Simulation summary

At the r2SCAN level, WIn2OF5 in I4mm (at 3 GPa) shows a density of states within about 0.2 eV of the Fermi energy of 0.601 states/eV per atom. According to PBEsol+SOC, Pt3Zn4 in R-3m, rhombohedral has a density of states within about 0.2 eV of the Fermi energy of 0.370 states/eV per atom. According to rev-vdW-DF2, PdHF6 in C2/m (+1.5% biaxial strain in the (001) plane) (remark: doubtful: the average over energy may be far from the value at the Fermi level itself, and can even change the other way) has a density of states within about 0.2 eV of the Fermi energy of 0.809 states/eV per atom. At the HISS+SOC level, Al2Pd in Fm-3m, cubic (at 4 GPa) shows a density of states within about 0.2 eV of the Fermi energy of 0.310 states/eV per atom and a mean Fermi speed of 12.98 10⁵ m/s. According to r2SCAN, AgAlScZn in F-43m, cubic (same cell size and shape as ScCuZnAl) has a density of states within about 0.2 eV of the Fermi energy of 0.264 states/eV per atom, a mean Fermi speed of 8.730 10⁵ m/s, a VRH shear modulus G of 55.44 GPa, a polycrystalline Young's modulus (Hill) of 148.5 GPa, a c11 of 189.1 GPa and a c12 of 137.1 GPa. According to r2SCAN, B2Ir3 in Imma, orthorhombic (uniaxial [001] strain of -0.5%) has a density of states within about 0.2 eV of the Fermi energy of 0.336 states/eV per atom, an energy relative to the unstrained structure of 0.454 meV per atom and a tension-positive uniaxial stress of -2.297 GPa. According to HSE06, In4ScY3 in Im-3m, cubic has a density of states within about 0.2 eV of the Fermi energy of 0.388 states/eV per atom. At the r2SCAN+D3(BJ)-ATM level, Ge5SnTa3 in C2, monoclinic shows a density of states within about 0.2 eV of the Fermi energy of 0.355 states/eV per atom. According to r2SCAN, Ag2GeLaSb in P4/nmm, tetragonal (remark: doubtful) has a density of states within about 0.2 eV of the Fermi energy of 0.120 states/eV per atom. At the r2SCAN level, Al3Co4 in I4/mmm, tetragonal shows a density of states within about 0.2 eV of the Fermi energy of 0.553 states/eV per atom, a spin polarization near E_F of -47.48 % and a highest spin magnetic moment among all atomic sites of 1.585 μB. According to PBEsol, Eu2O2Se in P-3m1, trigonal (uniaxial [11-20] strain of +1.5%) has a density of states within about 0.2 eV of the Fermi energy of 1.931 states/eV per atom, a spin polarization near E_F of 98.65 %, a highest spin magnetic moment among all atomic sites of 6.113 μB, an energy relative to the unstrained structure of 1.218 meV per atom and a tension-positive uniaxial stress of 1.507 GPa. According to PBEsol, Cu8Ge in I4/mmm, tetragonal (at 10 GPa) has a density of states within about 0.2 eV of the Fermi energy of 0.280 states/eV per atom.